Relaxed structures from a DFT study of these cases:
- an N vacancy with added H near the interface of Si3N4 on the polar faces of GaN
- an N vacancy near the interface of Si3N4 on the polar faces of GaN

They can include metastable forms and reference structures, such as a clean host or a free molecule. Learned potentials proposed many of the starting structures, and made any amorphous part.

A periodic cell (Ga75H22N145Si50, charge -2), relaxed in r2SCAN:
292
Lattice="11.4786 0 0 -0.4415 11.4701 0 -0.2932 -0.2245 23.9293" pbc="T T T"
H 7.416 10.207 0.026
N 10.144 1.193 0.459
N -0.001 6.575 0.573
N 3.843 2.63 0.73
N 9.164 4.374 0.709
N 6.997 1.948 0.799
N 0.747 3.514 0.829
N 6.118 4.968 0.8
N 2.152 8.822 0.843
N 10.525 9.599 0.791
N 4.293 11.108 0.776
N 1.67 0.393 0.855
N 3.048 5.743 0.867
N 5.247 8.069 0.904
N 8.285 7.329 0.95
N 7.419 10.375 1.02
Ga 8.739 2.472 1.247
Ga 1.767 6.995 1.342
Ga 9.233 10.949 1.335
Ga 6.52 0.249 1.404
Ga 3.359 0.889 1.44
Ga 0.387 1.64 1.353
Ga 5.662 3.135 1.359
Ga 2.597 4.017 1.381
Ga 10.943 4.83 1.419
Ga 4.737 6.248 1.41
Ga 10.117 7.803 1.352
Ga 0.832 10.142 1.383
Ga 7.834 5.535 1.473
Ga 3.899 9.341 1.471
Ga 6.982 8.591 1.565
N 0.347 1.717 3.337
N 8.791 2.485 3.275
N 5.64 3.239 3.344
N 10.962 4.806 3.343
N 1.682 7.067 3.343
N 10.096 7.827 3.319
N 9.218 10.919 3.312
N 6.531 0.176 3.379
N 3.465 0.932 3.398
N 2.57 3.97 3.358
N 7.868 5.53 3.394
N 4.805 6.303 3.384
N 3.902 9.353 3.402
N 0.805 10.1 3.365
N 6.992 8.597 3.471
Ga 7.001 1.978 3.934
Ga 3.012 5.776 3.95
Ga 1.675 0.43 3.975
Ga 10.086 1.221 3.995
Ga 3.894 2.718 4.011
Ga 0.807 3.487 3.975
Ga 9.205 4.247 3.982
Ga 6.09 5.006 4.004
Ga -0.059 6.58 4.009
Ga 8.341 7.317 4.017
Ga 5.216 8.071 4.049
Ga 2.117 8.839 4.006
Ga 10.524 9.625 3.978
Ga 7.448 10.414 4
Ga 4.341 11.146 4.037
N 7.001 1.98 5.918
N 0.808 3.501 5.938
N 9.209 4.267 5.934
N 3.013 5.791 5.927
N 10.522 9.636 5.936
N 1.684 0.447 5.951
N 10.089 1.214 5.96
N 3.897 2.737 5.966
N 6.109 5.023 5.95
N -0.075 6.573 5.96
N 8.336 7.335 5.957
N 5.22 8.088 5.985
N 2.126 8.864 5.958
N 7.451 10.408 5.954
N 4.341 11.154 5.986
Ga 6.558 0.204 6.591
Ga 3.442 0.959 6.608
Ga 0.38 1.724 6.616
Ga 8.757 2.486 6.58
Ga 5.668 3.238 6.583
Ga 2.572 4.016 6.592
Ga 10.976 4.775 6.582
Ga 7.876 5.545 6.562
Ga 4.775 6.289 6.582
Ga 1.708 7.075 6.582
Ga 10.094 7.869 6.602
Ga 6.999 8.618 6.57
Ga 3.888 9.366 6.6
Ga 0.804 10.141 6.609
Ga 9.213 10.901 6.612
N 8.761 2.501 8.531
N 5.665 3.245 8.535
N 2.572 4.021 8.55
N 10.987 4.784 8.532
N 7.874 5.57 8.501
N 4.785 6.291 8.526
N 1.709 7.09 8.525
N 10.096 7.906 8.548
N 6.998 8.63 8.509
N 3.889 9.362 8.536
N 6.554 0.199 8.552
N 3.444 0.971 8.561
N 0.393 1.73 8.586
N 0.811 10.149 8.573
N 9.217 10.906 8.571
Ga 9.2 4.307 9.133
Ga -0.07 6.598 9.124
Ga 8.324 7.358 9.139
Ga 5.235 8.086 9.123
Ga 10.091 1.229 9.185
Ga 6.995 1.99 9.179
Ga 3.895 2.754 9.213
Ga 0.83 3.516 9.244
Ga 6.122 5.028 9.163
Ga 3.014 5.805 9.19
Ga 2.127 8.868 9.214
Ga 7.446 10.394 9.192
Ga 4.32 11.149 9.162
Ga 1.707 0.437 9.278
Ga 10.553 9.676 9.296
N -0.097 6.636 11.031
N 5.255 8.064 11.042
N 10.079 1.248 11.118
N 7.004 1.993 11.139
N 9.19 4.356 11.056
N 6.134 5.014 11.114
N 3.008 5.822 11.126
N 8.325 7.387 11.055
N 4.292 11.118 11.089
N 1.722 0.426 11.242
N 3.898 2.773 11.162
N 0.824 3.536 11.24
N 2.14 8.856 11.158
N 7.441 10.397 11.159
N 10.571 9.739 11.325
Ga 6.49 0.181 11.682
Ga 8.794 2.57 11.691
Ga 10.954 4.878 11.672
Ga 4.795 6.299 11.723
Ga 6.981 8.594 11.749
Ga 3.939 9.304 11.711
Ga 0.368 1.707 11.85
Ga 5.668 3.246 11.767
Ga 7.864 5.635 11.754
Ga 1.642 7.063 11.757
Ga 10.073 7.904 11.758
Ga 3.487 0.973 11.863
Ga 2.605 4.076 11.92
Ga 9.155 11.001 11.855
Ga 0.952 10.118 12.078
H 3.665 1.097 13.418
H 0.268 1.462 13.383
N 6.21 0.121 13.52
N 9.063 2.932 13.531
N 10.786 5.219 13.604
N 5.005 6.19 13.613
N 1.309 7.16 13.621
N 9.933 7.831 13.649
N 6.943 8.303 13.647
N 4.062 8.758 13.62
N 8.071 5.756 13.682
N 2.939 4.325 13.783
N 9.151 -0.017 13.894
N 5.625 3.223 13.855
H 6.579 3.559 14.045
H -0.014 4.555 14.02
N 1.638 9.82 14.009
Si 9.175 4.559 14.099
H 4.164 9.68 14.061
Si 8.349 7.432 14.218
Si -0.253 6.873 14.274
Si 5.399 7.716 14.28
Si 4.526 4.745 14.353
Si 2.397 8.268 14.379
H 9.406 10.906 14.43
H 0.472 2.589 14.456
Si 5.782 1.471 14.565
Si 7.07 11.216 14.559
Si 8.996 1.704 14.708
N 0.561 3.362 15.118
N 7.407 1.421 15.268
Si 2.157 3.924 15.255
Si 1.184 10.503 15.471
N 1.68 0.747 15.613
N 9.222 4.219 15.749
N 3.383 2.823 15.843
N 4.847 0.696 15.864
N 10.235 1.722 15.921
N 2.832 7.766 15.866
N 8.401 7.903 15.918
N 6.803 10.329 15.949
N -0.52 10.481 15.868
N -0.433 6.827 16.026
N 5.497 7.928 15.998
N 4.669 4.952 16.061
Si 10.664 3.384 16.193
Si 3.162 1.255 16.307
Si 0.034 0.68 16.363
H 9.046 4.982 16.393
N 1.857 5.222 16.39
Si 6.95 8.683 16.485
Si 9.794 7.671 16.936
Si 5.601 11.255 16.863
Si 4.553 3.474 16.963
Si 4.012 8.016 16.997
H 6.629 2.465 17.067
Si 3.361 5.465 17.148
Si 0.44 5.764 17.172
N 1.654 10.028 17.229
H 4.664 10.254 17.365
Si -0.054 10.136 17.518
N 11.031 4.208 17.615
N 5.83 2.643 17.674
H 6.768 6.099 17.794
N 2.812 1.378 17.997
N 0 0.312 18.105
N 9.357 6.486 18.088
N 3.959 6.667 18.14
N 10.417 8.921 18.055
N 3.471 4.058 18.174
N 6.96 8.875 18.177
N 6.983 0.339 18.277
H 2.2 0.642 18.328
Si 2.9 9.487 18.419
N 0.56 6.691 18.639
H 8.668 2.077 18.774
Si 7.874 6.045 18.765
Si 2.66 2.811 18.965
Si 9.998 3.882 19.044
Si 7.369 10.434 18.961
Si 5.923 1.525 19.112
N 9.626 2.196 19.09
N 8.297 4.475 19.323
Si 10.395 0.696 19.43
Si 10.5 6.515 19.395
N 9.003 10.701 19.517
Si 6.396 8.196 19.744
N 1.94 8.744 19.702
Si 10.106 9.315 19.748
N 3.792 10.416 19.699
Si 4.168 6.192 19.816
N 1.174 2.986 19.893
N 10.834 4.961 20.096
Si 1.494 7.166 20.067
N 5.364 4.934 20.206
N 7.419 6.897 20.218
Si 3.992 0.676 20.317
N 3.606 2.452 20.313
N 2.477 5.763 20.338
N 6.669 9.771 20.333
N 6.386 2.602 20.392
N 4.805 7.789 20.362
N 9.834 7.768 20.368
N 2.19 0.286 20.478
Si 7.05 4.175 20.452
Si 1.03 4.585 20.61
Si 4.853 3.396 20.801
N -0.12 9.883 20.844
Si 1.645 10.062 20.832
Si 1.171 1.551 21.017
Si 4.296 9.341 21.006
N 10.979 0.944 21.15
H -0.497 10.737 21.271
Si 8.603 7.362 21.489
N 0.607 7.277 21.65
H 0.129 8.182 21.627
Si 7.113 10.034 21.928
N 2.872 9.662 22.09
N 8.288 0.231 22.191
N 4.197 0.847 22.216
N 7.324 4.362 22.203
N 0.686 4.756 22.329
N 9.478 6.004 22.402
N 8.064 8.685 22.397
N 5.353 9.976 22.357
H 7.506 0.813 22.52
Si 9.755 1.215 22.485
N 1.664 2.247 22.518
N 10.05 2.986 22.544
N 4.544 3.614 22.472
H 5.424 6.119 22.622
Si -0.244 6.167 22.677
Si 3.464 2.284 22.878
Si 8.925 4.373 22.854
Si 3.96 10.8 22.945
Si 0.349 3.268 23.03
Si 5.759 4.726 22.979
H 1.957 8.654 23.748
H 10.17 9.369 23.699
H 5.004 7.916 23.814
H 7.934 7.277 23.868

A periodic cell (Ga75H22N145Si50, charge -1, net moment 1 μB), relaxed in r2SCAN:
292
Lattice="11.4786 0 0 -0.4415 11.4701 0 -0.2932 -0.2245 23.9293" pbc="T T T"
H 7.388 10.194 0.03
N 10.131 1.191 0.463
N -0.016 6.567 0.567
N 9.141 4.366 0.709
N 6.98 1.929 0.792
N 3.829 2.629 0.773
N 0.732 3.511 0.844
N 6.09 4.941 0.771
N 10.513 9.593 0.791
N 4.28 11.085 0.824
N 1.662 0.386 0.851
N 3.031 5.731 0.857
N 8.268 7.319 0.944
N 5.234 8.052 0.909
N 2.139 8.81 0.858
N 7.407 10.363 1.024
Ga 8.719 2.464 1.262
Ga 9.22 10.939 1.339
Ga 6.517 0.236 1.435
Ga 0.376 1.632 1.364
Ga 5.661 3.123 1.387
Ga 2.574 4.022 1.417
Ga 10.92 4.825 1.428
Ga 4.721 6.231 1.412
Ga 1.751 6.981 1.354
Ga 10.101 7.797 1.354
Ga 0.819 10.136 1.396
Ga 3.34 0.873 1.478
Ga 7.806 5.526 1.465
Ga 3.884 9.309 1.507
Ga 6.969 8.579 1.574
N 0.337 1.71 3.342
N 8.777 2.478 3.278
N 10.947 4.801 3.347
N 1.671 7.058 3.348
N 10.084 7.82 3.317
N 9.207 10.913 3.313
N 6.521 0.17 3.395
N 3.452 0.925 3.418
N 5.632 3.23 3.355
N 2.557 3.967 3.377
N 7.851 5.523 3.386
N 4.792 6.292 3.383
N 3.891 9.341 3.424
N 0.794 10.095 3.37
N 6.981 8.589 3.475
Ga 1.661 0.422 3.995
Ga 10.075 1.214 4.001
Ga 6.992 1.971 3.956
Ga 3.883 2.713 4.027
Ga 0.792 3.482 3.988
Ga 9.189 4.244 3.986
Ga 6.078 5.002 4.015
Ga 3.001 5.773 3.968
Ga -0.072 6.574 4.016
Ga 8.331 7.309 4.02
Ga 2.102 8.831 4.02
Ga 10.513 9.618 3.984
Ga 7.44 10.405 4.012
Ga 5.208 8.058 4.062
Ga 4.332 11.136 4.055
N 6.993 1.977 5.928
N 0.798 3.498 5.944
N 9.199 4.264 5.934
N 3.005 5.79 5.937
N 10.513 9.632 5.939
N 1.674 0.443 5.962
N 10.081 1.211 5.962
N 3.889 2.734 5.975
N 6.101 5.02 5.956
N -0.083 6.569 5.963
N 8.329 7.33 5.957
N 5.213 8.083 5.992
N 2.115 8.861 5.966
N 7.443 10.403 5.96
N 4.333 11.15 5.997
Ga 6.551 0.199 6.6
Ga 3.434 0.956 6.619
Ga 0.371 1.722 6.624
Ga 8.751 2.484 6.586
Ga 5.66 3.236 6.593
Ga 2.562 4.013 6.6
Ga 10.966 4.774 6.588
Ga 7.868 5.543 6.569
Ga 4.768 6.286 6.593
Ga 1.698 7.072 6.591
Ga 10.085 7.865 6.606
Ga 6.994 8.613 6.576
Ga 3.88 9.361 6.607
Ga 0.795 10.137 6.619
Ga 9.206 10.898 6.617
N 8.757 2.503 8.534
N 5.659 3.246 8.542
N 10.981 4.785 8.536
N 7.87 5.571 8.504
N 4.781 6.292 8.534
N 1.703 7.09 8.531
N 6.995 8.629 8.513
N 3.883 9.362 8.541
N 6.55 0.199 8.559
N 3.438 0.972 8.568
N 0.388 1.73 8.59
N 2.567 4.021 8.555
N 10.09 7.905 8.551
N 0.806 10.149 8.58
N 9.214 10.906 8.574
Ga 9.195 4.309 9.136
Ga -0.075 6.599 9.13
Ga 8.32 7.358 9.145
Ga 5.232 8.089 9.127
Ga 10.087 1.23 9.187
Ga 6.992 1.991 9.181
Ga 3.889 2.755 9.217
Ga 0.824 3.517 9.246
Ga 6.119 5.029 9.166
Ga 3.008 5.806 9.192
Ga 2.123 8.868 9.219
Ga 7.442 10.393 9.193
Ga 4.314 11.149 9.165
Ga 1.702 0.438 9.284
Ga 10.548 9.674 9.297
N -0.097 6.64 11.037
N 5.256 8.075 11.045
N 10.078 1.252 11.117
N 7.003 1.998 11.141
N 9.189 4.361 11.059
N 6.133 5.021 11.116
N 3.007 5.826 11.128
N 8.325 7.39 11.062
N 4.288 11.122 11.091
N 1.719 0.431 11.25
N 3.895 2.778 11.167
N 0.822 3.541 11.242
N 2.139 8.858 11.163
N 7.441 10.4 11.159
N 10.571 9.74 11.325
Ga 6.488 0.185 11.672
Ga 8.794 2.574 11.688
Ga 10.953 4.882 11.671
Ga 4.795 6.31 11.711
Ga 3.937 9.31 11.714
Ga 5.666 3.252 11.76
Ga 7.863 5.638 11.757
Ga 1.644 7.065 11.762
Ga 10.073 7.906 11.761
Ga 6.982 8.599 11.751
Ga 9.158 11.003 11.844
Ga 3.486 0.977 11.866
Ga 0.364 1.714 11.852
Ga 2.601 4.081 11.915
Ga 0.949 10.122 12.07
H 3.682 1.108 13.422
H 0.258 1.481 13.388
N 6.207 0.12 13.512
N 9.082 2.936 13.528
N 10.793 5.223 13.608
N 5.009 6.215 13.6
N 1.322 7.155 13.633
N 4.064 8.769 13.63
N 8.075 5.757 13.688
N 9.94 7.834 13.657
N 6.951 8.312 13.656
N 2.937 4.347 13.78
N 9.165 -0.02 13.883
N 5.632 3.24 13.853
H 6.587 3.583 14.029
H -0.001 4.563 14.014
N 1.635 9.818 14.004
Si 9.183 4.561 14.1
H 4.164 9.695 14.064
Si 8.355 7.432 14.22
Si 4.522 4.776 14.331
Si -0.243 6.877 14.274
Si 5.404 7.733 14.282
Si 2.401 8.276 14.384
H 9.415 10.892 14.415
Si 5.798 1.483 14.544
H 0.497 2.609 14.453
Si 7.078 11.213 14.535
Si 9.018 1.696 14.687
N 0.586 3.369 15.13
N 7.426 1.419 15.237
Si 2.18 3.94 15.259
Si 1.18 10.503 15.458
N 1.677 0.746 15.568
N 3.424 2.832 15.821
N 9.233 4.224 15.755
N 4.87 0.729 15.87
N 10.243 1.73 15.921
N 2.812 7.812 15.893
N 8.406 7.9 15.927
N 6.8 10.326 15.923
N -0.519 10.479 15.871
N 4.659 4.997 16.034
N -0.414 6.831 16.032
N 5.492 7.937 16.009
Si 10.682 3.393 16.188
Si 3.16 1.263 16.266
Si 0.042 0.683 16.352
H 9.072 4.999 16.388
N 1.886 5.208 16.44
Si 6.955 8.691 16.478
H 6.861 2.754 16.775
Si 5.619 11.271 16.837
Si 4.642 3.499 16.881
Si 9.805 7.67 16.937
Si 4.008 8.02 17.009
Si 3.394 5.438 17.18
Si 0.459 5.776 17.18
N 1.647 10.047 17.246
H 4.706 10.295 17.417
N 6.111 2.883 17.455
Si -0.066 10.138 17.518
N 11.046 4.214 17.618
H 6.789 6.101 17.775
N 2.721 1.364 17.919
N -0.014 0.306 18.105
N 9.379 6.482 18.091
N 10.413 8.923 18.068
N 7.096 0.383 18.192
H 2.101 0.633 18.24
N 3.589 3.998 18.176
N 3.964 6.665 18.159
N 6.969 8.902 18.174
Si 2.9 9.554 18.427
H 8.836 2.069 18.457
N 0.576 6.713 18.651
Si 6.155 1.733 18.795
Si 7.887 6.057 18.754
Si 2.738 2.736 18.919
Si 10.011 3.893 19.04
Si 7.378 10.457 18.954
N 9.637 2.2 19.072
N 8.326 4.501 19.336
Si 10.382 0.696 19.426
Si 10.518 6.501 19.404
N 8.999 10.697 19.539
Si 6.4 8.222 19.733
N 1.974 8.794 19.737
N 3.86 10.575 19.743
Si 4.189 6.191 19.834
Si 10.074 9.297 19.757
N 1.329 2.991 19.945
N 3.808 2.198 20.137
N 10.88 4.94 20.094
Si 1.516 7.186 20.062
N 5.362 4.881 20.215
N 7.401 6.904 20.203
N 6.452 2.57 20.282
N 2.498 5.779 20.344
N 6.635 9.812 20.325
Si 7.072 4.174 20.441
N 9.824 7.743 20.369
N 4.804 7.824 20.351
N 2.056 0.228 20.566
Si 3.747 0.552 20.574
Si 1.083 4.592 20.621
Si 4.905 3.281 20.748
N -0.199 9.851 20.918
Si 1.541 9.998 20.929
Si 1.112 1.566 21.048
Si 4.327 9.381 21.013
N 10.939 0.968 21.146
H -0.553 10.736 21.297
Si 8.587 7.351 21.485
N 0.604 7.272 21.638
H 0.075 8.147 21.617
Si 7.108 10.047 21.924
N 2.869 9.653 22.099
N 8.272 0.234 22.215
N 7.307 4.327 22.192
N 4.105 0.804 22.304
N 0.7 4.755 22.334
N 4.532 3.522 22.408
N 9.465 5.988 22.39
N 8.045 8.685 22.372
N 5.346 9.991 22.38
Si 9.73 1.223 22.507
N 1.654 2.244 22.539
H 7.507 0.784 22.629
N 10.048 2.992 22.554
H 5.359 6.066 22.591
Si -0.249 6.156 22.675
Si 8.911 4.364 22.86
Si 5.724 4.682 22.949
Si 3.429 2.273 22.96
Si 3.942 10.752 23.018
Si 0.339 3.28 23.051
H 10.167 9.367 23.698
H 4.985 7.901 23.82
H 1.944 8.629 23.765
H 7.914 7.268 23.863

A periodic cell (Ga75H22N145Si50), relaxed in r2SCAN:
292
Lattice="11.4786 0 0 -0.4415 11.4701 0 -0.2932 -0.2245 23.9293" pbc="T T T"
H 7.209 10.311 0.032
N 10.168 1.199 0.473
N -0.016 6.58 0.566
N 9.144 4.374 0.671
N 6.984 1.948 0.8
N 6.119 4.98 0.761
N 2.157 8.827 0.829
N 10.535 9.607 0.785
N 4.322 11.066 0.823
N 1.689 0.403 0.853
N 3.813 2.689 0.88
N 0.729 3.522 0.872
N 3.034 5.749 0.851
N 8.29 7.34 0.929
N 5.252 8.06 0.885
N 7.414 10.389 1.018
Ga 8.732 2.473 1.253
Ga 9.231 10.947 1.323
Ga 0.4 1.637 1.391
Ga 5.681 3.161 1.399
Ga 10.912 4.838 1.427
Ga 4.729 6.245 1.408
Ga 1.757 6.999 1.352
Ga 10.115 7.82 1.358
Ga 0.835 10.155 1.389
Ga 6.538 0.263 1.478
Ga 3.37 0.873 1.478
Ga 2.557 4.066 1.475
Ga 7.83 5.547 1.457
Ga 3.906 9.311 1.498
Ga 6.987 8.6 1.552
N 8.795 2.496 3.27
N 10.955 4.819 3.343
N 1.685 7.078 3.339
N 10.1 7.839 3.312
N 9.22 10.927 3.298
N 6.537 0.193 3.418
N 3.474 0.937 3.418
N 0.357 1.725 3.355
N 5.652 3.256 3.361
N 2.562 3.996 3.412
N 7.87 5.543 3.375
N 4.806 6.31 3.374
N 3.906 9.354 3.413
N 0.814 10.111 3.36
N 6.997 8.606 3.456
Ga 1.684 0.437 3.994
Ga 10.088 1.228 3.992
Ga 7.011 1.998 3.961
Ga 3.9 2.731 4.022
Ga 0.797 3.501 3.998
Ga 9.202 4.261 3.983
Ga 6.097 5.026 4.01
Ga 3.018 5.801 3.977
Ga -0.058 6.592 4.008
Ga 8.346 7.328 4.01
Ga 2.119 8.849 4.015
Ga 10.53 9.638 3.973
Ga 7.459 10.419 4.005
Ga 5.227 8.075 4.051
Ga 4.346 11.148 4.057
N 7.013 1.999 5.927
N 0.815 3.518 5.947
N 9.218 4.284 5.929
N 6.12 5.041 5.95
N 3.027 5.811 5.937
N 8.349 7.35 5.946
N 10.535 9.653 5.926
N 1.696 0.461 5.957
N 10.098 1.23 5.951
N 3.91 2.753 5.97
N -0.061 6.588 5.952
N 5.235 8.101 5.982
N 2.137 8.878 5.96
N 7.464 10.421 5.951
N 4.353 11.166 5.995
Ga 6.572 0.219 6.588
Ga 3.455 0.976 6.609
Ga 0.389 1.74 6.611
Ga 8.771 2.502 6.577
Ga 5.679 3.257 6.586
Ga 2.584 4.031 6.591
Ga 10.986 4.795 6.58
Ga 7.888 5.563 6.556
Ga 4.79 6.306 6.586
Ga 1.718 7.089 6.581
Ga 10.108 7.885 6.587
Ga 7.014 8.633 6.563
Ga 3.903 9.378 6.597
Ga 0.816 10.156 6.606
Ga 9.226 10.918 6.601
N 6.571 0.223 8.547
N 8.779 2.522 8.524
N 5.682 3.266 8.536
N 2.594 4.04 8.548
N 11.009 4.808 8.527
N 7.891 5.59 8.491
N 4.804 6.309 8.527
N 1.732 7.101 8.519
N 10.122 7.924 8.532
N 7.019 8.651 8.502
N 3.911 9.38 8.533
N 3.463 0.994 8.559
N 0.41 1.752 8.576
N 0.831 10.167 8.568
N 9.235 10.93 8.556
Ga 9.222 4.328 9.109
Ga -0.044 6.62 9.113
Ga 8.351 7.379 9.111
Ga 5.259 8.103 9.108
Ga 4.338 11.172 9.147
Ga 10.112 1.252 9.17
Ga 7.014 2.012 9.168
Ga 3.914 2.774 9.209
Ga 0.852 3.536 9.23
Ga 6.141 5.048 9.151
Ga 3.035 5.82 9.185
Ga 2.148 8.878 9.185
Ga 7.465 10.421 9.172
Ga 1.724 0.463 9.256
Ga 10.565 9.697 9.266
N 9.222 4.383 11.028
N -0.052 6.663 11.028
N 8.368 7.413 11.026
N 5.286 8.084 11.033
N 10.105 1.282 11.101
N 7.025 2.021 11.134
N 6.158 5.039 11.106
N 3.04 5.835 11.13
N 2.17 8.858 11.133
N 7.463 10.435 11.139
N 4.311 11.143 11.078
N 1.741 0.455 11.221
N 3.923 2.794 11.164
N 0.857 3.561 11.229
N 10.585 9.767 11.293
Ga 10.985 4.898 11.637
Ga 6.509 0.21 11.665
Ga 8.818 2.602 11.662
Ga 5.692 3.272 11.749
Ga 7.897 5.659 11.702
Ga 4.825 6.318 11.707
Ga 10.114 7.93 11.726
Ga 7.025 8.627 11.689
Ga 3.965 9.329 11.655
Ga 0.389 1.739 11.834
Ga 1.683 7.073 11.751
Ga 9.176 11.042 11.832
Ga 3.503 0.994 11.852
Ga 2.632 4.089 11.918
Ga 0.963 10.137 11.968
H 3.669 1.126 13.411
H 0.291 1.529 13.374
N 6.208 0.152 13.508
N 9.081 2.994 13.496
N 10.831 5.243 13.57
N 8.104 5.792 13.623
N 5.023 6.226 13.619
N 10.011 7.846 13.626
N 7.014 8.327 13.583
N 4.107 8.799 13.609
N 1.408 7.138 13.671
N 9.164 0.071 13.848
N 2.981 4.338 13.794
N 5.637 3.266 13.883
N 1.624 9.825 13.892
H 0.019 4.569 13.983
H 4.243 9.755 13.971
H 6.601 3.577 14.065
Si 9.205 4.607 14.055
Si 8.412 7.442 14.139
Si 5.497 7.751 14.216
Si 4.565 4.761 14.349
Si -0.199 6.867 14.261
Si 2.452 8.33 14.308
H 0.534 2.673 14.449
H 9.431 11.019 14.419
Si 7.105 11.295 14.515
Si 5.792 1.503 14.556
Si 8.994 1.776 14.667
N 0.598 3.438 15.125
N 7.413 1.485 15.232
Si 0.99 10.545 15.245
Si 2.19 4.009 15.278
N 1.658 0.752 15.55
N 9.245 4.31 15.715
N 10.754 10.654 15.655
N 4.809 0.685 15.814
N 10.217 1.828 15.896
N 3.327 2.883 15.944
N 3.053 7.868 15.894
N 8.453 7.851 15.85
N 5.611 7.987 15.941
N 6.862 10.345 15.863
N -0.396 6.799 16.021
Si 10.672 3.463 16.147
N 4.599 5.081 16.083
Si 0.012 0.782 16.287
Si 3.14 1.262 16.269
H 9.049 5.07 16.353
N 1.928 5.366 16.359
Si 7.09 8.718 16.399
Si 3.373 6.265 16.615
Si 4.295 8.895 16.729
Si 5.461 11.054 16.714
N 1.364 9.811 16.816
Si 9.783 7.569 16.896
H 1.657 8.849 16.917
H 6.36 2.365 17.098
Si 4.384 3.616 17.074
Si 0.481 5.757 17.185
Si -0.274 10.133 17.266
N 11.071 4.203 17.605
N 5.604 2.572 17.753
H 6.712 6.11 17.804
N 2.765 1.243 17.946
N 10.318 8.892 17.92
N -0.023 0.274 17.997
N 6.891 0.244 18.124
N 9.322 6.411 18.074
N 7.121 8.927 18.108
H 2.322 0.4 18.282
N 3.751 6.558 18.298
N 3.319 3.951 18.365
H 8.738 1.996 18.631
N 0.536 6.701 18.657
Si 7.824 5.994 18.766
Si 3.7 8.192 18.841
Si 7.449 10.489 18.856
Si 2.613 2.564 19.016
Si 9.96 3.844 18.986
Si 5.885 1.331 19.089
N 9.642 2.152 19.072
N 8.225 4.392 19.258
Si 10.454 0.672 19.399
Si 3.772 5.225 19.402
Si 10.482 6.446 19.374
N 9.067 10.686 19.46
Si 6.543 8.279 19.639
Si 10.135 9.25 19.622
N 2.225 8.55 19.699
N 4.975 -0.018 19.9
N 1.157 2.829 19.961
N 4.889 8.382 20.024
N 5.295 4.676 20.139
N 10.775 4.884 20.076
Si 1.513 7.03 20.11
N 7.386 6.911 20.208
N 3.691 2.228 20.286
N 2.312 5.502 20.344
N 9.842 7.729 20.305
N 6.774 9.892 20.323
N 6.401 2.352 20.412
Si 7.012 3.974 20.381
N 2.128 0.193 20.555
Si 0.915 4.438 20.632
N 0.005 9.769 20.615
Si 1.759 9.928 20.692
Si 4.93 9.961 20.801
Si 3.745 0.626 20.876
Si 4.893 3.163 20.891
Si 1.117 1.472 21.109
H -0.354 10.608 21.094
N 10.985 0.843 21.176
Si 8.633 7.352 21.459
H 0.135 8.137 21.578
N 0.616 7.238 21.653
N 3.24 9.965 21.719
Si 7.339 10.117 21.942
N 7.296 4.274 22.124
N 8.392 0.281 22.186
N 0.619 4.721 22.341
N 8.203 8.722 22.34
N 9.452 5.983 22.366
N 5.616 10.23 22.423
H 7.584 0.808 22.535
N 4.095 0.927 22.534
Si 9.812 1.211 22.522
N 10.06 2.962 22.536
N 4.518 3.574 22.501
H 5.428 6.092 22.52
N 1.643 2.24 22.575
Si -0.269 6.144 22.694
Si 8.901 4.34 22.815
Si 5.751 4.714 22.942
Si 4.112 10.836 23.018
Si 3.391 2.369 23.092
Si 0.318 3.262 23.088
H 1.924 8.605 23.738
H 10.171 9.367 23.693
H 7.955 7.267 23.847
H 4.992 7.883 23.795
